First-principles data

Zn on C's site in C [Fd-3m] (charge -1, spin 1/2, about C3v symmetry, nucleus: C with 4 C at 1.53 to 1.55 Å, 5.28 Å from the atom with the most spin, mean of 3 alike) was studied in HSE, where its isotropic ¹³C hyperfine coupling constant equals 6.90 MHz, its b(¹³C) (where A∥ = a + 2b) equals 1.21 MHz, its atomic spin population (Voronoi partitioning) equals 0.008 electrons, its s-orbital spin population in the atom's PAW sphere equals 0.001 electrons and its spin-up minus spin-down p occupation in the atom's PAW sphere equals 0.005 electrons.
Rh on Si's site in 3C-SiC [F-43m] (3C polytype, charge 0, spin 1/2, about C3v symmetry, nucleus: C with 4 Si at 1.88 to 1.89 Å, 4.76 Å from the atom with the most spin, mean of 3 alike) was studied in PBEsol on HSE06 geometries, where its isotropic ¹³C hyperfine coupling constant equals 10.1 MHz, its b(¹³C) (where A∥ = a + 2b) equals 1.20 MHz and its atomic spin population (Voronoi partitioning) equals 0.012 electrons.